{"formula": "amorphous InGaZnO4", "case": "O atom (bonded to 2 In, 1 Ga and 1 Zn; 3.64 Å from the defect) at interstitial H (charge -1; as a hydroxyl; nearest metals Zn at 2.5 Å, Zn at 2.6 Å, In at 2.6 Å, In at 2.8 Å and Ga at 2.9 Å)", "xc": "LAK on r²SCAN geometries", "remark": "such values missed their lab check; a learned potential made the glass; metals trap two of the electrons, and in HSE06 such forms are almost never as stable as charge +1; includes a lasting rearrangement of the glass", "¹⁷O quadrupole coupling constant (C_Q) [MHz]": -2.95}
{"formula": "alpha-quartz SiO2", "sg": "P3221", "case": "Ir on Si's site, net spin 1 μB at charge -2 and 2 μB at charge -3, in a metastable form at charge -2", "xc": "HISS", "remark": "the spin is unsure; an unsure charge correction; this method missed its lab check", "triple acceptor level (2−/3−) above Ev [eV]": 7.26, "triple acceptor level (2−/3−) below Ec [eV]": 1.71}
{"formula": "orthorhombic Pca2₁ HfO2", "case": "film orientation (111), -1% biaxial strain, lowest unconstrained path located for switching 32 formula units", "xc": "HSE06 on r²SCAN+rVV10 geometries", "remark": "not checked against measurements", "switching barrier Eb [meV per formula unit]": 40.9}
{"formula": "bare Ru(0001)", "case": "reaction RuO4 → RuO3* + O* at a full inhibitor layer of CF3COOH (bound by CF3COOH → C2O2F3* + ½ H2; 6.3 per nm²), 1.57 nm² cell, gas at 10 Pa", "xc": "transition-state theory on rev-vdW-DF2//r²SCAN+rVV10", "remark": "not checked against measurements; from a constrained structure, not a true saddle; the inhibitors move aside, over an unknown barrier; the rate leaves out the wait in a deeper state, so may be far too fast; the top may be a constrained point on the way into the layer; with estimated vibrations", "Arrhenius activation energy for reaction from the adsorbed state (250 °C) [eV]": 3.18, "log10 of the rate constant from the adsorbed state in s⁻¹ at 250 °C": -18.6, "base-10 logarithm of the reverse rate coefficient in s⁻¹ at 250 °C": -35.1, "base-10 logarithm of the reactive sticking coefficient, 250 °C": -33.2}
{"formula": "bare Si(001)-2×1", "case": "band of the Si-H stretch of SiH bonded to three Si (one mode per cell) at the reacting site after the step SiH2Cl2(g) → SiHCl2* + H* (at the two atoms of one dimer (bare Si and bare Si)), computational cell 2.4 nm² in area", "xc": "PBEsol", "remark": "the product may have lower forms", "average length of the bonds undergoing the stretching vibration [Å]": 1.507}